Computed values

Task: estimate the PBEsol result for the (001) surface of LuAuAl2 [P4/mmm] (remark: perhaps lowered by a distortion).
Answer: surface energy σ 1.42 J/m2

Task: estimate the rev-vdW-DF2 result for a (02-21) slab of BiTe2 [P-3m1] (remark: perhaps lowered by a distortion).
Answer: surface energy σ 0.33 J/m2

Task: estimate the HSE06 result for Cs3Ba2TaO6 [C2/m].
Answer: theoretical band gap 3.76 eV

Task: estimate the r2SCAN+rVV10, with faces that a learned potential relaxed and DFT didn't result for SrLa3Sb2 [P4/nmm].
Answer: 5 nm particle formation energy from slabs optimized with a machine learning potential rather than DFT -0.871 eV per atom

Q: What does r2SCAN give for Ca2Y3Ni10Ir2 [Imm2]?
A: The magnetization M is 0.00 μ_B/atom.

Task: estimate the r2SCAN result for VW4Pb [P4/nmm].
Answer: highest magnetic moment on any atom 1.53 Bohr magnetons, μ0M 0.00 T, magnitude of the spin polarization at the Fermi level 0.00 % and energy of the lowest non-ferromagnetic order relative to the ferromagnetic state -4.3 meV per magnetic atom

Task: estimate the r2SCAN result for Mg31Zn8GeO40 [P4/m] (remark: without LO-TO splitting).
Answer: highest optical phonon frequency at Γ 626 1/cm

Q: What does r2SCAN give for a (130) slab of Au3Al8 [Cmmm]?
A: The work function Φ is 4.19 eV.

Task: estimate the HSE06 result for Ba3Ca4H12BrCl [P-6].
Answer: theoretical minimum direct band gap 4.27 eV and theoretical band gap including spin-orbit coupling 4.15 eV

Q: What does G0W0@r2SCAN (with r2SCAN's spin-orbit coupling added) give for K3BiO [P2_1/m]?
A: The theoretical direct QP gap (G₀W₀+SOC) is 1.43 eV and the theoretical minimum direct gap minus fundamental gap from G0W0 with spin-orbit coupling is 0.03 eV.

Q: What does LDA give for Ir2Pt2Cu [P-3m1]?
A: The formation energy from the elements is 0.02 eV per atom.

Q: What does HSE06 give for Ga3Al4SbAs6 [R3]?
A: The theoretical minimum direct band gap is 2.03 eV, the theoretical band gap including spin-orbit coupling is 1.86 eV, the density is 4.44 g/cm³ and the energy relative to the most stable decomposition products is 19 meV/atom.

Task: estimate the r2SCAN result for Cd2C2O3SI4 [P1].
Answer: theoretical band gap 2.90 eV

Q: What does r2SCAN give for a (001) slab of Na3YBr6 [P2_1/c]?
A: The surface energy σ is 0.19 J/m2.

Q: What does r2SCAN+rVV10 give for Tl4Ag3AuTi2Te8 [P222]?
A: The formation energy from the elements is -0.41 eV per atom.

Q: What does r2SCAN give for pyrochlore Er2Pd2O7 (remark: 4f moments left out)?
A: The magnetization M is 0.00 μ_B/atom.